crystal & symmetry & method & remark & energy at which direct absorption first reaches 1 per micrometre [eV] & calculated absorption onset relative to the band gap [eV] & energy at which direct absorption first reaches 10 per micrometre [eV] & direct-transition absorption coefficient α(589 nm) [per μm] & limiting efficiency of a 0.5-micrometre-thick solar cell based on the direct absorption spectrum [%] \\
\hline
PbMgSn2Cl8 & P2/m & r2SCAN shifted to the HSE06 gap + spin-orbit coupling & - & 3.28 & 0.12 & 3.62 & 0.00 & 2.3 \\
KNa2NpO4 & Fmmm & r2SCAN shifted to the HSE06 gap & - & 3.32 & 0.01 & 3.33 & 0.00 & 2.1 \\
Rb3CaV2F9 & P-3m1 & r2SCAN+U shifted to the HSE06 gap & - & 5.61 & 1.83 & 5.70 & 0.00 & 0.0 \\
Sn(NH3)2F4 & P21/c & r2SCAN+rVV10 shifted to the HSE06 gap & - & 7.35 & 0.23 & 8.02 & 0.00 & 0.0 \\
Cs3InI4 & Cmmm & r2SCAN+rVV10 shifted to the HSE06 gap & - & 3.79 & 0.12 & 4.22 & 0.00 & 0.3 \\
TlZrF5 & P21/c & r2SCAN shifted to the HSE06 gap & - & 5.99 & 0.08 & 6.11 & 0.00 & 0.0 \\
Co3(C2O4)(SeO3)2 & C2/m & r2SCAN+U shifted to the HSE06 gap & - & 3.95 & 0.31 & 5.33 & 0.00 & 0.2 \\
InAlWO6 & P-31c & r2SCAN shifted to the HSE06 gap & - & 4.47 & 0.42 & 4.65 & 0.00 & 0.0 \\
Zn2VO4(OH) & Pnma & r2SCAN shifted to the HSE06 gap & - & 4.56 & 0.20 & 4.86 & 0.00 & 0.0 \\
Na2HoWO4(PO4) & Ibca & r2SCAN shifted to the HSE06 gap & 4f levels left out & 6.51 & 0.04 & 6.76 & 0.00 & 0.0 \\
ZnHfN2 & P3m1 & r2SCAN shifted to the HSE06 gap & - & 3.77 & 0.41 & 4.25 & 0.00 & 0.3 \\
NaUO(PO4) & C2/c & r2SCAN+U shifted to the HSE06 gap & - & 4.50 & 0.96 & 6.34 & 0.00 & 0.1 \\